Computed values

Q: What does a fit to the RPA's screening (on r2SCAN's bands) give for RbSeH (P4/nmm)?
A: The inverse screening length is 1.18 Å⁻¹.

Task: estimate the a fit to the RPA's screening (on r2SCAN's bands) result for ZnBe(SeCN)₄ (I4̄, No. 82).
Answer: inverse screening length 1.20 Å⁻¹